According to LAK on r2SCAN geometries, an O vacancy (charge +1; the missing O was bonded to 2 In and 1 Ga; nearest metals In at 2.0 Å, Ga at 2.0 Å, In at 2.0 Å, In at 3.5 Å and In at 3.9 Å) in amorphous indium-gallium oxide (2:1 In:Ga) (remark: not checked against measurements; a learned potential made the glass; the structure isn't a minimum in HSE06; it may ionize in a larger cell; this form is never the stable one in HSE06) has a second-moment width √M2 of the full In, Ga and H ESR hyperfine envelope of 260.3 mT, a square root of the second central moment of the full EPR spectrum due to In, Ga and H hyperfine interactions without the nucleus contributing most of 163.3 mT and a spin PR (fraction of the ~180-atom supercell) of 0.065.

At the LAK on r2SCAN geometries level, an O vacancy with one H 2.3 Å away (charge 0; as H on metal; the missing O was bonded to 2 In and 1 Ga; the metals nearest to the vacant site are Ga at 1.7 Å, In at 1.8 Å, In at 2.5 Å, Ga at 2.9 Å and Zn at 3.1 Å) in amorphous In-Ga-Zn oxide (In:Ga:Zn = 2:3:1) (remark: not checked against measurements; a learned potential made the glass; this form is never the stable one in HSE06) shows a second-moment width √M2 of the full In, Ga and H ESR hyperfine envelope of 137.0 mT, a square root of the second central moment of the full EPR spectrum due to In, Ga and H hyperfine interactions without the nucleus contributing most of 48.0 mT and a spin PR (fraction of the ~170-atom supercell) of 0.059.

At the LAK on r2SCAN geometries level, an O vacancy with one H 2.1 Å away (charge 0; as H on metal; the missing O was bonded to 1 Ga and 3 Zn; the metals nearest to the vacant site are Ga at 1.7 Å, Zn at 2.1 Å, Zn at 2.4 Å, Zn at 2.4 Å and Zn at 3.3 Å) in amorphous gallium-zinc oxide (1:2 Ga:Zn) (remark: not checked against measurements; a learned potential made the glass; it may ionize in a larger cell; this form is never the stable one in HSE06) shows a second-moment width √M2 of the full In, Ga and H ESR hyperfine envelope of 119.1 mT, a square root of the second central moment of the full EPR spectrum due to In, Ga and H hyperfine interactions without the nucleus contributing most of 4.9 mT and a spin PR (fraction of the ~160-atom supercell) of 0.036.

At the DFT-r2SCAN level, an O vacancy with one H 3.0 Å away (charge 0; as a hydroxyl; the missing O was bonded to 1 In and 2 Ga; the metals nearest to the vacant site are Ga at 1.4 Å, In at 1.7 Å, Ga at 1.7 Å, Ga at 3.3 Å and Ga at 3.4 Å) in amorphous 1:4:1 indium-gallium-zinc oxide (remark: not checked against measurements; a learned potential made the glass; it may ionize in a larger cell) shows a second-moment width √M2 of the full In, Ga and H ESR hyperfine envelope of 398.3 mT, a square root of the second central moment of the full EPR spectrum due to In, Ga and H hyperfine interactions without the nucleus contributing most of 77.0 mT and a spin PR (fraction of the ~170-atom supercell) of 0.046.

At the LAK on r2SCAN geometries level, an O vacancy with one H 2.8 Å away (charge 0; as H on metal; the missing O was bonded to 2 In and 1 Ga; the metals nearest to the vacant site are Ga at 1.8 Å, Ga at 2.3 Å, In at 2.4 Å, Zn at 2.5 Å and In at 2.9 Å) in amorphous In-Ga-Zn oxide (In:Ga:Zn = 4:2:3) (remark: not checked against measurements; a learned potential made the glass; it may ionize in a larger cell; this form is never the stable one in HSE06) shows a second-moment width √M2 of the full In, Ga and H ESR hyperfine envelope of 109.4 mT, a square root of the second central moment of the full EPR spectrum due to In, Ga and H hyperfine interactions without the nucleus contributing most of 16.4 mT and a spin PR (fraction of the ~170-atom supercell) of 0.030.

At the HSE06 on r2SCAN geometries level, an O vacancy with one H 3.5 Å away (charge 0; as H on metal; the missing O was bonded to 3 In; the metals nearest to the vacant site are In at 2.0 Å, In at 2.3 Å, In at 2.5 Å, In at 2.8 Å and Zn at 3.4 Å) in amorphous 5:1:6 indium-gallium-zinc oxide (remark: not checked against measurements; a learned potential made the glass; it may ionize in a larger cell; this form is never the stable one in HSE06) shows a second-moment width √M2 of the full In, Ga and H ESR hyperfine envelope of 311.4 mT, a square root of the second central moment of the full EPR spectrum due to In, Ga and H hyperfine interactions without the nucleus contributing most of 22.0 mT and a spin PR (fraction of the ~160-atom supercell) of 0.046.

At the DFT-r2SCAN level, an O vacancy with one H 4.1 Å away (charge 0; as H on metal; the missing O was bonded to 1 In and 2 Ga; the metals nearest to the vacant site are In at 1.7 Å, Ga at 2.3 Å, Zn at 2.3 Å, Zn at 3.8 Å and Ga at 3.8 Å) in low-density amorphous InGaZnO₄ (4.75 g/cm³) (remark: not checked against measurements; a learned potential made the glass; this form is never the stable one in HSE06) shows a second-moment width √M2 of the full In, Ga and H ESR hyperfine envelope of 556.9 mT, a square root of the second central moment of the full EPR spectrum due to In, Ga and H hyperfine interactions without the nucleus contributing most of 6.2 mT and a spin PR (fraction of the ~170-atom supercell) of 0.029.

At the DFT-r2SCAN level, an O vacancy holding one H (charge 0; as H on metal; the missing O was bonded to 2 In and 1 Ga; nearest metals In at 1.7 Å, Ga at 2.0 Å, In at 2.2 Å, Zn at 3.8 Å and In at 3.9 Å) in amorphous 2:1:1 indium-gallium-zinc oxide (remark: not checked against measurements; a learned potential made the glass; it may ionize in a larger cell; this form is never the stable one in HSE06) shows a second-moment width √M2 of the full In, Ga and H ESR hyperfine envelope of 309.0 mT, a square root of the second central moment of the full EPR spectrum due to In, Ga and H hyperfine interactions without the nucleus contributing most of 198.9 mT and a spin PR (fraction of the ~170-atom supercell) of 0.055.

According to HSE06 on r2SCAN geometries, an O vacancy holding one H (charge 0; with one electron trapped on metals) in amorphous indium-gallium oxide (1:5 In:Ga) (remark: not checked against measurements; a learned potential made the glass; such forms are almost never the stable ones; some sites may ionize in a larger cell; some sites aren't minima in HSE06; some sites have a separate and much higher structure than the next lower charge's) has a SD of the complete ESR hyperfine pattern from In, Ga and H (25-site average) of 242.6 mT, an rms width of the whole ESR spectrum from In, Ga and H hyperfine splittings (smallest of 25 sites) of 74.5 mT, a SD of the complete ESR hyperfine pattern from In, Ga and H (maximum of 25 sites) of 696.3 mT and a 1σ variation in the total rms hyperfine broadening of the ESR spectrum by In, Ga and H nuclei over 25 sites of 180.8 mT.

According to HSE06 on r2SCAN geometries, an O vacancy holding one H (charge 0; with one electron trapped on metals) in amorphous 3:1:1 indium-gallium-zinc oxide (remark: not checked against measurements; a learned potential made the glass; such forms are almost never the stable ones; most sites may ionize in a larger cell; some sites aren't minima in HSE06; some sites have a separate and much higher structure than the next lower charge's) has a SD of the complete ESR hyperfine pattern from In, Ga and H (12-site average) of 326.4 mT, an rms width of the whole ESR spectrum from In, Ga and H hyperfine splittings (smallest of 12 sites) of 102.1 mT, a SD of the complete ESR hyperfine pattern from In, Ga and H (maximum of 12 sites) of 516.8 mT and a 1σ variation in the total rms hyperfine broadening of the ESR spectrum by In, Ga and H nuclei over 12 sites of 158.8 mT.

According to LAK on r2SCAN geometries, an O vacancy holding one H (charge 0; as H on metal; the missing O was bonded to 4 Zn; nearest metals Zn at 1.9 Å, Zn at 1.9 Å, Zn at 2.2 Å, Zn at 2.7 Å and Zn at 2.9 Å) in amorphous Ga-Zn oxide (Ga:Zn = 1:5) (remark: not checked against measurements; a learned potential made the glass; it may ionize in a larger cell; this form is never the stable one in HSE06) has a second-moment width √M2 of the full In, Ga and H ESR hyperfine envelope of 2.9 mT, a square root of the second central moment of the full EPR spectrum due to In, Ga and H hyperfine interactions without the nucleus contributing most of 2.2 mT and a spin PR (fraction of the ~150-atom supercell) of 0.057.

At the LAK on r2SCAN geometries level, an O vacancy holding one H (charge 0; as H on metal; the missing O was bonded to 2 Ga and 2 Zn; nearest metals Zn at 1.8 Å, Ga at 2.1 Å, Zn at 2.6 Å, Ga at 2.8 Å and Zn at 3.1 Å) in amorphous gallium-zinc oxide (1:1 Ga:Zn) (remark: not checked against measurements; a learned potential made the glass; it may ionize in a larger cell; this form is never the stable one in HSE06) shows a second-moment width √M2 of the full In, Ga and H ESR hyperfine envelope of 107.0 mT, a square root of the second central moment of the full EPR spectrum due to In, Ga and H hyperfine interactions without the nucleus contributing most of 5.7 mT and a spin PR (fraction of the ~160-atom supercell) of 0.040.

At the LAK on r2SCAN geometries level, an O vacancy holding one H (charge 0; as H on metal; the missing O was bonded to 2 Ga and 2 Zn; nearest metals Ga at 1.8 Å, Ga at 2.0 Å, Zn at 2.1 Å, Zn at 2.7 Å and Zn at 2.8 Å) in amorphous gallium-zinc oxide (2:1 Ga:Zn) (remark: not checked against measurements; a learned potential made the glass; this form is never the stable one in HSE06) shows a second-moment width √M2 of the full In, Ga and H ESR hyperfine envelope of 123.5 mT, a square root of the second central moment of the full EPR spectrum due to In, Ga and H hyperfine interactions without the nucleus contributing most of 10.3 mT and a spin PR (fraction of the ~170-atom supercell) of 0.028.

At the LAK on r2SCAN geometries level, an O vacancy with one H 3.4 Å away (charge 0; as H on metal; the missing O was bonded to 3 Ga; the metals nearest to the vacant site are Ga at 2.2 Å, Ga at 2.4 Å, Ga at 2.6 Å, Ga at 3.1 Å and Ga at 3.3 Å) in a-Ga₂O₃ (remark: not checked against measurements; a learned potential made the glass; this form is never the stable one in HSE06) shows a second-moment width √M2 of the full In, Ga and H ESR hyperfine envelope of 184.0 mT, a square root of the second central moment of the full EPR spectrum due to In, Ga and H hyperfine interactions without the nucleus contributing most of 2.4 mT and a spin PR (fraction of the ~180-atom supercell) of 0.016.